Computed values

crystal; symmetry; functional; remark; result
Mg3Sc2; #166; r2SCAN; -; near-Fermi-level density of states (DOS, window half-width ≈ 0.2 eV) 1.088 states/eV per atom
half-Heusler ScPtBi; -; PBEsol; -; compression modulus 110 GPa
La4GaPS2; #10; PET-OMat-S (machine-learned potential); without LO-TO splitting; highest-frequency Γ mode without LO–TO splitting 251 cm-1
Ag2CdGeS2Se2; #42; HSE06; -; mean atomic volume 25 Å^3/atom